Computed values

* gaseous SiCl2(NHMe2)⁺, doublet, cation of: dichloro(dimethylamine)silicon: ωB97X-D3(BJ) Si-Cl distance (center to ligand) 2.007 Å, Si-N distance 1.886 Å, Cl-Si-Cl angle 115 degrees, smallest Cl-Si-N angle 104 degrees, largest Cl-Si-N angle 105 degrees
* gaseous SiCl2BrI, name: bromodichloroiodosilane: ωB97X-D3(BJ) Si-Cl distance (center to ligand) 2.024 Å, Si-Br distance 2.182 Å, Si-I distance 2.387 Å, Br-Si-Cl angle 109 degrees, Br-Si-I angle 110 degrees, Cl-Si-Cl angle 109 degrees